According to r²SCAN+rVV10, Ba6S5F [C2/m] has a real part of the dielectric function at 633 nm of 2.9 and an imaginary part of the dielectric constant at a wavelength of 633 nm of 0.18.
According to DFT-r2SCAN, CuIrRhTi [Pmmm] has a real part of the dielectric function at 633 nm of 17 and an imaginary part of the dielectric constant at a wavelength of 633 nm of 46.